compound  symmetry  case  theory  Gd isomer shift relative to the SmPd3 source [mm/s]  eQV_zz(Gd) [mm/s]  electric field gradient Vzz at Gd [×10²¹ V/m²]  η of the EFG at Gd
rhombohedral GdO12Tc3  #161  155Gd Mössbauer spectroscopy  r²SCAN  0.56  5.13  11.7  0.00